Computed values

At the r2SCAN level, Cu2P7 in C2/m shows a bulk/shear modulus ratio of 1.35, a speed of longitudinal sound waves of 6.59 km/s, a transverse sound velocity of 4.02 km/s, an average speed of sound of 4.44 km/s, a Θ_D of 507 K and a theoretical minimum κ_L of 1.2 W/m-K.
At the r2SCAN level, NSn2Sr6 in P-3m1 shows a bulk/shear modulus ratio of 1.51, a speed of longitudinal sound waves of 3.62 km/s, a transverse sound velocity of 2.14 km/s, an average speed of sound of 2.37 km/s, a Θ_D of 222 K and a theoretical minimum κ_L of 0.43 W/m-K.
According to r2SCAN, β1-F6K2Th has a bulk/shear modulus ratio of 2.27, a speed of longitudinal sound waves of 4.00 km/s, a transverse sound velocity of 2.11 km/s, an average speed of sound of 2.36 km/s, a Θ_D of 279 K and a theoretical minimum κ_L of 0.73 W/m-K.
At the r2SCAN level, Al2C2Ca in P-3m1 shows a bulk/shear modulus ratio of 1.13, a speed of longitudinal sound waves of 9.77 km/s, a transverse sound velocity of 6.22 km/s, an average speed of sound of 6.84 km/s, a Θ_D of 867 K and a theoretical minimum κ_L of 2.2 W/m-K.
At the r2SCAN level, BaBe2(BO3)F3 in P63 shows a bulk/shear modulus ratio of 1.55, a speed of longitudinal sound waves of 5.84 km/s, a transverse sound velocity of 3.44 km/s, an average speed of sound of 3.81 km/s, a Θ_D of 499 K and a theoretical minimum κ_L of 1.4 W/m-K.
According to r2SCAN, Ca5CuGa4 in P4/mmm (remark: metallic, and in good metals electrons carry most of the heat) has a bulk/shear modulus ratio of 1.54, a speed of longitudinal sound waves of 4.56 km/s, a transverse sound velocity of 2.69 km/s, an average speed of sound of 2.98 km/s, a Θ_D of 308 K and a theoretical minimum κ_L of 0.67 W/m-K.
At the r2SCAN level, Ca2Ni7InP3 in I-4m2 (remark: metallic, and in good metals electrons carry most of the heat) shows a bulk/shear modulus ratio of 2.46, a speed of longitudinal sound waves of 5.81 km/s, a transverse sound velocity of 2.98 km/s, an average speed of sound of 3.34 km/s, a Θ_D of 410 K and a theoretical minimum κ_L of 1.1 W/m-K.
At the r2SCAN+rVV10 level, InGa4Sb5 in R3m shows a bulk/shear modulus ratio of 1.69, a speed of longitudinal sound waves of 4.11 km/s, a transverse sound velocity of 2.36 km/s, an average speed of sound of 2.62 km/s, a Θ_D of 252 K and a theoretical minimum κ_L of 0.51 W/m-K.
At the r2SCAN level, Cu2O8Ti3 in C2/m shows a bulk/shear modulus ratio of 2.07, a speed of longitudinal sound waves of 7.05 km/s, a transverse sound velocity of 3.82 km/s, an average speed of sound of 4.27 km/s, a Θ_D of 574 K and a theoretical minimum κ_L of 1.7 W/m-K.
According to r2SCAN+U+rVV10, Br3FrMn in P6_3/mmc has a bulk/shear modulus ratio of 1.96, a speed of longitudinal sound waves of 2.39 km/s, a transverse sound velocity of 1.32 km/s, an average speed of sound of 1.47 km/s, a Θ_D of 136 K and a theoretical minimum κ_L of 0.27 W/m-K.
According to r2SCAN, Cu4Se4Ti in I-42m has a bulk/shear modulus ratio of 2.13, a speed of longitudinal sound waves of 4.41 km/s, a transverse sound velocity of 2.37 km/s, an average speed of sound of 2.64 km/s, a Θ_D of 291 K and a theoretical minimum κ_L of 0.70 W/m-K.
At the r2SCAN level, CdMg2O3 in P-3m1 shows a bulk/shear modulus ratio of 1.75, a speed of longitudinal sound waves of 7.12 km/s, a transverse sound velocity of 4.05 km/s, an average speed of sound of 4.51 km/s, a Θ_D of 612 K and a theoretical minimum κ_L of 1.8 W/m-K.